First-principles data

Q: What does DFT (r2SCAN) give for interstitial Ru in amorphous CaMgSi2O6 (total charge +2, sample mean over the set of cells) (remark: a learned potential made the glass)?
A: The Bader charge of Ru (at the start of migration) is 1.11 e, the net spin moment (at the start of migration) is 1 μB, the distance from Ru to its nearest atom (at the start of migration) is 2.07 Å and the strain energy of the glass (at the start of migration) is 3.62 eV.

Task: estimate the r²SCAN on r²SCAN+rVV10 geometries result for a Ru atom (bonded to 7 C, and to 3 W of the surface) of intact adsorbed (2,4-dimethylpentadienyl)(ethylcyclopentadienyl)ruthenium on bare W(110) (coverage 0.88 per nm²) (remark: partly dissociated, with a bond stretched by over 18%).
Answer: Bader charge of Ru (ground state) 0.01 e and Bader charge of Ru (with the core hole, counting its charge) -0.21 e

Q: What does r²SCAN on r²SCAN+rVV10 geometries give for a surface Ru atom (bonded to H and 9 Ru, and to Ru of the adsorbate; level with the adsorbate-free surface's top heavy atom) beside reacted Ru(EtCp)2 (rearranged) on bare Ru(0001) surface (adsorbed at an areal density of 0.99/nm²) (remark: other products may be lower)?
A: The Bader charge of Ru (ground state) is 0.04 e and the Bader charge of Ru (with the core hole, counting its charge) is -0.26 e.

Q: What does r²SCAN on r²SCAN+rVV10 geometries give for a Ru atom (bonded to 4 O, and to O of the surface) of intact adsorbed RuO4 on clean m-HfO2(001) (adsorbed at an areal density of 0.95/nm²) (remark: the surface is metastable, as it has a lower form; a bond of the surface opens; less sure, as electrons probably drifted into a level that the hole pulls down)?
A: The Bader charge of Ru (with the core hole, counting its charge) is 1.52 e and the adsorbate's gain of Bader electrons with the core hole (which overstates the charge transfer) is 0.70.